{"compound": "ZrCaSb2", "space_group": "R3m", "method": "r2SCAN+rVV10", "ε2^inter(3 eV)": 11, "ε2^inter(5 eV)": 9.1}
{"compound": "IrScGe", "space_group": "P4/nmm", "method": "r2SCAN meta-GGA", "absorptive part ε2 of the interband dielectric function averaged from 800 to 2500 nm": 27}
{"compound": "In2ZnNi2", "space_group": "P-3m1", "method": "r2SCAN meta-GGA", "L* (CIELAB colour)": 75, "color coordinate a*": 0.00, "b* (CIELAB color)": -3, "CIELAB chroma C*": 3}
{"compound": "VCrLi2S4", "space_group": "C2/m", "method": "r2SCAN meta-GGA", "hull distance [meV/atom]": 3, "E_coh per atom [eV per atom]": 4.22, "calculated density [g/cm^3]": 3.22}
{"compound": "HfAu2Te3", "space_group": "C2/m", "method": "r2SCAN+rVV10", "stiffness matrix element C46 [GPa]": 1.1}
{"compound": "MnPt5Zn6", "space_group": "Cmmm", "method": "r2SCAN meta-GGA", "DOS at EF [per eV per atom]": 0.25}
{"compound": "Zn3Au7", "space_group": "C2/m", "method": "r2SCAN meta-GGA", "reflectance at 450 nm [%]": 55, "reflectance at 550 nm [%]": 67, "reflectance at 633 nm [%]": 78, "reflectance at 650 nm [%]": 81}
{"compound": "Al3CuZr12", "space_group": "P4/mmm", "method": "r2SCAN meta-GGA", "ε2^inter(0.5 eV)": 72, "ε2^inter(0.75 eV)": 67, "ε2^inter(1 eV)": 54, "ε2^inter(1.25 eV)": 41, "ε2^inter(1.5 eV)": 34, "ε2^inter(2 eV)": 21}